Calculated properties

Calculations on the gas-phase ion-pair formation e⁻ + SiCl3(NEt2) → SiCl3⁻ + NEt2⁺ (rearranged) + e⁻ with B2GP-PLYP-D3(BJ)//ωB97X-D3(BJ) (remark: not checked against measurements) yield a minimum energy thermochemically required for the reaction at 0 K of 6.39 eV.

With transition-state theory on r²SCAN+rVV10, we obtain for the reaction Ru(tmm)(CO)3 → Ru(tmm)(CO)2* + CO* (Ru(tmm)(CO)3 = tricarbonyl(trimethylenemethane)ruthenium) at a full inhibitor layer of 3-hexyne (bound by hexyne → C6H9* + H*; 2.6 per nm²) on bare C54-TiSi2(001) (1.57 nm² cell, gas at 10 Pa) (remark: not checked against measurements; an unconfirmed saddle; the slab has a lower form; with estimated vibrations) an Arrhenius E$_a$ of the reaction from the adsorbed state at 250 °C of 1.51 eV, a log10 of the attempt frequency for reaction from the adsorbed state in s⁻¹ at 250 °C of 11.4, a log10 of the forward rate constant from the adsorbed state (s⁻¹) at 250 °C of -3.1, a base-10 logarithm of the reverse rate coefficient in s⁻¹ at 250 °C of 4.9 and a log₁₀ of the forward reaction rate per surface site (s⁻¹) at 250 °C, back reaction ignored of -12.4.

With CCSD(T)//ωB97X-D3(BJ), we obtain for the gas-phase ligand-exchange reaction NbF$_5$ + TiCl$_4$ → NbClF$_4$ + TiCl$_3$F (remark: not checked against measurements) an enthalpy change from reactants to products at 298 K of 11.1 kJ mol⁻¹.

Calculations on a Ga atom (bonded to 4 O at 1.85 to 1.93 Å) in InGaZnO$_4$ in a low-density amorphous state at 5.24 g/cm³ (defect-free, quenched sample 2) with r²SCAN with semicore states (remark: such values missed their lab check; a learned potential made the glass) yield a NQCC C_Q for Ga-71 of -20.2 MHz.

Calculations on La$_5$Ru$_2$ (C2/c, monoclinic) (r2SCAN structure, axes b < c < a) with r²SCAN + Boltzmann transport with a constant mean free path (remark: this method missed its lab check; the bands' parts of the mean Hall coefficient nearly cancel, so unequal scattering could change even its sign) yield an orientationally averaged weak-field ordinary Hall coefficient at 295 K of -0.390 ×10⁻¹⁰ m³/C.

Calculations on gaseous CHBr2 (name: dibromomethyl radical) with binary-encounter-Bethe (BEB) theory on Hartree-Fock orbitals with an ωB97M-V threshold (remark: not checked against measurements) yield a total cross section for ionization by electron impact at 10 eV of 0.190 Å², a total cross section for ionization by electron impact at 12 eV of 0.543 Å², a total cross section for ionization by electron impact at 15 eV of 1.99 Å², a total cross section for ionization by electron impact at 20 eV of 4.45 Å², a total cross section for ionization by electron impact at 30 eV of 7.52 Å² and a total cross section for ionization by electron impact at 50 eV of 9.76 Å².

With HSE06+rVV10 on r²SCAN+rVV10 geometries, we obtain for one Ga atom on free-standing pristine monolayer h-BN (where it lands, in a periodic sheet of 72 atoms) a HOMO energy relative to the vacuum level on the atom's side of -3.23 eV and a LUMO energy relative to the vacuum level on the atom's side of -2.16 eV.

With transition-state theory on optB88-vdW//r²SCAN+rVV10, we obtain for H2 adsorbed on a full inhibitor layer of bis(dimethylamino)dimethylsilane (bound by SiMe2(NMe2)2 → SiC4H12N* + C2H6N*; 1.3 per nm²) on clean (110) facet of W (1.48 nm² cell, gas at 10 Pa) (remark: r2SCAN+rVV10 missed its lab check on layers' densities and losses) a log10(equilibrium coverage) of the molecularly adsorbed species at 250 °C, as a fraction of sites and with reactions neglected of -6.7.

Calculations on an O vacancy filled by one H in amorphous In-Ga-Zn oxide, In:Ga:Zn atomic ratio 2:1:1 (charge -1, with H bonded to Zn at 1.66 Å, In at 1.98 Å, and 2.42 Å from the nearest O) with r2SCAN (remark: a learned potential made the glass; this method's wavenumbers just missed their lab check) yield a highest harmonic wavenumber of H of 1396 cm^-1 and a Bader charge on H of -0.46 e.

Calculations on an isolated neutral Cr–Ru atom pair (lowest electronic state found, relative to the separate atoms) with scalar-relativistic PBE0 (remark: not checked against measurements) yield a V(r = 2 Å) of -1.013 eV.

Calculations on Al(OMe)3 adsorbed on hydroxylated α-Al2O3(0001), with 15.3 bridging OH per nm² (coverage 0.73 per nm², intact) with RPBE-D3//r²SCAN+rVV10 (remark: not checked against measurements; counts from the monomer, though the vapour can be largely dimers) yield an E$_{ads}$ (negative for stable adsorption) of -2.41 eV.

Calculations on O-atom loss on electron ionization of gaseous RuOF (products: RuF⁺ + O + 2 e⁻) with B2GP-PLYP-D3(BJ)//ωB97X-D3(BJ) (remark: not checked against measurements; a ground state's spin is unsure; spin-contaminated) yield a minimum energy thermochemically required for the reaction at 0 K of 13.56 eV.

Calculations on the reaction Sn* + 4 F* + 2 Hacac(g) → Sn vacancy + SnF2(acac)2(g) + 2 HF(g) at a top Sn atom (originally bonded to 6 F) on (001) surface of SnF$_4$ (1.65 nm² cell) with RPBE//r²SCAN+rVV10 (remark: r2SCAN+rVV10 missed its lab check on which materials etch) yield an overall reaction energy per atom removed of 1.22 eV.

Calculations on the reaction SiCl2* → SiCl* + Cl* on Si-terminated ZrSi2(021) (axes c < a < b) with rev-vdW-DF2 (remark: this method missed its lab check; the saddle is mainly another motion than the bond's breaking) yield an intrinsic activation energy of the surface step, from the adsorbed reactant of 0.21 eV and an E$_a$,app (from the gas-phase reactant) of -2.11 eV.

With r2SCAN, we obtain for a free-standing wire, 0.99 nm across and running along [111], of gold (Fm$\bar{3}$m, cubic) (31 atoms per repeat) a fraction of bulk bonds broken in the ideal cut (bond cutoff 3.5 Å) of 29 % and a fraction of undercoordinated atoms in the ideal bulk-cut structure of 77 %.

With PBEsol on rescaled r²SCAN geometries, we obtain for a freestanding 0.37 nm thick membrane with (111) surface orientation, made of titanium nitride (Fm$\bar{3}$m, cubic) (3 atomic layers, both faces Ti-terminated, 300 K, current along [10-1]) (remark: not checked against measurements) a ballistic-limit G/W of 5.86 G₀/nm, a ballistic conductance per unit cross-sectional area of 1.25 ×10¹⁵ S/m², a ballistic conductance per unit area relative to bulk of 0.983, a σ/σ$_{bulk}$ in the constant relaxation time approximation with τ = τ$_{bulk}$ of 0.340 and a fraction of the ballistic conductance carried by the more conductive spin channel of 50 %.

Calculations on a Cl atom (bonded to Hf; one of 4 alike) of intact adsorbed HfCl4 on NH$_2$/H-terminated Si(100)-(2×1) (one of each per dimer, all NH$_2$ on the same side of the dimer row) (coverage 0.85 per nm²) with PBEsol ΔSCF on r²SCAN+rVV10 geometries (remark: not checked against measurements) yield a Cl 2p3/2 core-level shift with respect to Hf-bound Cl in gaseous HfCl$_4$ of -3.41 eV.

With r2SCAN, we obtain for wurtzite AlN alloyed with Sc at 37.5% of the cation sites (stress-free, one quasi-random Al30Sc18N48 cell) (remark: the same calculation in r2SCAN+rVV10 missed its lab check) an electromechanical coupling factor kt² of 21.0 %.

With scalar-relativistic PBE0, we obtain for an isolated neutral Li–K atom pair (lowest electronic state found, relative to the separate atoms) (remark: not checked against measurements) a V(r = 0.05 Å) of 11631.6 eV, a V(r = 0.07 Å) of 7419.9 eV, a V(r = 0.1 Å) of 4419.9 eV, a V(r = 0.125 Å) of 3124.2 eV, a V(r = 0.15 Å) of 2326.4 eV and a V(r = 0.2 Å) of 1431.7 eV.

Calculations on Ge substituting for Zr at the 180° domain wall on (010) in ferroelectric orthorhombic (Pca2_1) ZrO$_2$ (with the tetragonal pattern reversed and the polar layers in register, which is locally Pbca, charge 0, defect at (0, 0, 0) of the non-polar parent's cell, one defect per 54 Å² of wall) with HSE06 on r²SCAN+rVV10 geometries (remark: not checked against measurements) yield an E$_b$ to the domain wall (positive if attractive) of -0.003 eV and an absolute energy difference between the two domains of 0.000 eV.

With ωB97X-D3(BJ), we obtain for gaseous Ga(hfac)⁺ (doublet, cation of: (hexafluoroacetylacetonato)gallium) a distance from central Ga to ligand O of 1.862 Å and a bond angle ∠(O–Ga–O) of 97 degrees.

Calculations on the reaction SiHCl2* → SiCl2* + H* on Ru(0001) with harmonic transition-state theory on r²SCAN+rVV10//rev-vdW-DF2 (remark: the same calculation in rev-vdW-DF2 missed its lab check on barriers) yield a log10 of the forward rate coefficient in s⁻¹ at 200 °C of 13.0, a log10 of the forward rate coefficient in s⁻¹ at 300 °C of 13.0, a log10 of the forward rate coefficient in s⁻¹ at 400 °C of 13.0 and a log10(k$_{rev}$/s⁻¹) at 300 °C, per site at unit coverages of 11.9.

Calculations on an excess Cu atom in non-crystalline MgAl$_2$O$_4$ (mean over cells' lowest sites) with r²SCAN+rVV10 on r²SCAN geometries (remark: not checked against measurements; a learned potential made the glass) yield a transition level ε(2+/1+) measured from the VBM of 0.75 eV and a transition level ε(1+/1−) measured from the VBM of 3.47 eV.

Calculations on the gas-phase ion-pair formation e⁻ + TaF2(OH) → TaF2⁺ + OH⁻ + e⁻ with ωB97M-V//ωB97X-D3(BJ) (remark: not checked against measurements) yield a minimum energy thermochemically required for the reaction at 0 K of 11.98 eV.